We ran isotropic Eliashberg theory in PBEsol on Ti4In2CN in P-3m1, #164 and found that its superconducting temperature by isotropic Eliashberg theory is 0.0 K.
When YRuH3 in Cmcm is calculated with isotropic Eliashberg theory in r2SCAN, the superconducting temperature by isotropic Eliashberg theory is 2.2 K.
When Mg2PdB2 in P-6m2, #187 is calculated with isotropic Eliashberg theory in r2SCAN, the superconducting temperature by isotropic Eliashberg theory is 2.0 K.
We ran isotropic Eliashberg theory in PBEsol on BaAu in Pm-3m and found that its superconducting temperature by isotropic Eliashberg theory is 0.6 K.
We ran isotropic Eliashberg theory in PBEsol on Hf3Si2 in P4/mbm, #127 and found that its superconducting temperature by isotropic Eliashberg theory is 0.2 K.
We ran isotropic Eliashberg theory in PBEsol on SrYAl2Si2 in P6_3/mmc, #194 and found that its superconducting temperature by isotropic Eliashberg theory is 0.0 K.
We ran isotropic Eliashberg theory in PBEsol on LaCuGa3 in I4mm, #107 and found that its superconducting temperature by isotropic Eliashberg theory is 0.1 K.
We ran isotropic Eliashberg theory in PBEsol on ordered AgCd0.5Zn0.5 in P4/mmm, #123 and found that its superconducting temperature by isotropic Eliashberg theory is 0.0 K.